Calculated properties

At the rev-vdW-DF2 level, the reaction Ru(MeCp)* → Ru(cyclo[C(CH2)CHCHCHCH])* + H* on Ru(0001) shows a C-H distance in the transition state (breaking bond) of 1.58 Å, a magnitude of the transition state's imaginary frequency (rigid slab) of 952 cm-1, a net Bader charge on the adsorbate in the transition state of -0.04 e and a zero-point correction to the forward barrier of -0.18 eV.